Simulation summary

According to r²SCAN, an In atom (bonded to 5 O; 2.71 Å from the defect) at interstitial H (charge -1; as H on metal; nearest metals Zn at 1.6 Å, Zn at 2.4 Å, In at 2.7 Å, In at 3.3 Å and In at 3.4 Å) in amorphous oxide of In and Zn in the atomic ratio 2:1 (remark: not checked against measurements; a learned potential made the glass; usually not the lowest form at this charge; without the cell's charged background, about 0.2 eV higher per unit of positive charge; with the core hole its sign may differ) has an initial-state contribution to the In 1s binding energy shift from the average over In atoms in the defect-free film of -0.07 eV and an In 1s binding energy shift without final-state effects, relative to the same atom in the absence of the defect of -0.08 eV. According to r²SCAN, an In atom (bonded to 5 O; 3.36 Å from the defect) at an O vacancy holding one H (charge -1; as H on metal; the missing O was bonded to 1 In and 2 Zn; nearest metals Zn at 1.8 Å, In at 2.4 Å, Zn at 2.4 Å, In at 3.4 Å and Zn at 3.7 Å) in amorphous oxide of In and Zn in the atomic ratio 1:1 (remark: not checked against measurements; a learned potential made the glass; it may ionize in a larger cell; metals trap two of the electrons, and in HSE06 such forms are almost never as stable as charge +1; without the cell's charged background, about 0.2 eV higher per unit of positive charge; with the core hole its sign may differ) has an initial-state contribution to the In 1s binding energy shift from the average over In atoms in the defect-free film of -0.09 eV and an In 1s binding energy shift without final-state effects, relative to the same atom in the absence of the defect of -0.12 eV. According to r²SCAN, an In atom (bonded to 5 O; to 6 O without the defect; 2.53 Å from the defect) at an O vacancy (charge +2; the missing O was bonded to 2 In and 1 Ga; nearest metals Ga at 1.9 Å, In at 2.5 Å, In at 2.8 Å, In at 3.2 Å and In at 3.6 Å) in amorphous oxide of In and Ga in the atomic ratio 2:1 (remark: not checked against measurements; a learned potential made the glass; includes a lasting rearrangement of the glass; without the cell's charged background, about 0.2 eV higher per unit of positive charge; with the core hole its sign may differ) has an initial-state contribution to the In 1s binding energy shift from the average over In atoms in the defect-free film of 0.28 eV and an In 1s binding energy shift without final-state effects, relative to the same atom in the absence of the defect of 0.33 eV.